* body-centered cubic lithium, -1.2% uniaxial strain parallel to [001]: HSE06 density of states within about 0.2 eV of the Fermi level 0.400 states/eV per atom, mean Fermi velocity 10.15 10⁵ m/s, energy relative to the unstrained cell -0.164 meV/atom, uniaxial stress, positive in tension 0.074 GPa
* LaAu3Cu2 intermetallic (P6/mmm, #191): SG4 density of states within about 0.2 eV of the Fermi level 0.643 states/eV per atom